Calculated properties

Calculations on HgZn2O3 (Fdd2) with DFT-r2SCAN yield a lattice constant a of 6.767 Å, a lattice constant b of 20.44 Å, a lattice constant c of 9.325 Å, a density of 7.815 g/cm³, a mean distance to the nearest neighbour of 2.009 Å and a shortest distance between two atoms of 1.946 Å.
Calculations on Li substituting for Mg in MgAuAg3 (C2/c) (1 in 6) with DFT-r2SCAN yield a lattice constant a of 4.066 Å, a lattice constant b of 21.07 Å, a lattice constant c of 4.021 Å, a mean distance from the doped site to its 12 nearest neighbours of 2.885 Å and a change in volume per atom of -0.584 %.